HSE06-D3(BJ)//r²SCAN+rVV10 run on hydroxylated (-111) surface of monoclinic ZrO2, with 4.5 bridging OH groups per nm², MoCl5 adsorbed on a full inhibitor layer of bis(dimethylamino)dimethylsilane (bound by SiMe2(NMe2)2 + H* → SiC4H12N* + C2H7N; 2.3 per nm²), less one molecule per cell,, 1.33 nm² surface unit cell (remark: not checked against measurements; includes a rearrangement of the surface) finished: molecular E_ads, negative for exothermic adsorption = -4.09 eV
optB88-vdW//r²SCAN+rVV10 run on clean TiN(100) surface, (2,4-dimethylpentadienyl)(ethylcyclopentadienyl)ruthenium adsorbed, 1.16 nm² surface unit cell (remark: not checked against measurements) finished: molecular E_ads, negative for exothermic adsorption = -1.20 eV